First-principles data

Mo-Ru-Al compound MoRu₃Al₂ [P4/mmm, No. 123] / OFR2 (remark: doubtful: it includes the strain energy of another functional's geometry) / E_form: -0.46 eV atom⁻¹
Sc₆Sb₅Se [C2/m, No. 12], neutral O interstitial, 36 atoms per supercell / HISS / density of states within about 0.4 eV of the Fermi energy: 0.133 states/eV per atom
MgTaN2 [I41/amd], C substituting for N, 1 in 16 / PBEsol (remark: doubtful: the cell isn't fully relaxed) / density of states within about 0.4 eV of the Fermi energy: 0.222 states/eV per atom
BaAg2Al2 [P4/nmm], (100) surface, 6.9 Å film / HSEsol / theoretical band gap: 0.00 eV
La₄Ni₃CO₇ [C2, No. 5], middle pair / HSE06 / density of states within about 0.4 eV of the Fermi energy: 0.055 states/eV per atom / spin polarization ratio near the Fermi energy: 26.43 % / M_tot per cell: 7.998 μB / largest local spin magnetic moment μ_spin: 1.016 μB
magnesium mercury zinc telluride (MgHgZn₂Te₄) [P3m1, No. 156], (112̄0) slab, 11.0 Å thin film / PBEsol / theoretical band gap: 1.40 eV
strontium palladium arsenide (SrPdAs) [Cmcm, No. 63] / SevenNet-0 (machine-learned potential) / cell volume per atom: 24.1 Å3/atom
SrAg2SiTe4 [I222], Ga substituting for Si, 1 in 4 / PBEsol / substitution energy E_sub: -0.73 eV
NaAuO2 [Cmcm], (100) surface, 9.0 Å film / HSE06 / theoretical band gap: 2.39 eV
hafnium copper silicide (HfCu₂Si₂) [I4/mmm, No. 139], (100) slab, 7.4 Å thin film / rev-vdW-DF2 (remark: doubtful: it includes the strain energy of another functional's geometry) / surface energy σ: 1.95 J/m^2
(101̄0)-oriented Hf₃Ti₃Ge₂Si surface [P6̄2m, No. 189], 6.0 Å thin film / r²SCAN / density of states within about 0.2 eV of the Fermi energy: 1.210 states/eV per atom
Hg3ZnSe2Te2 [R3m], (11-20) surface, 6.6 Å film / PBEsol / ionisation energy: 5.17 eV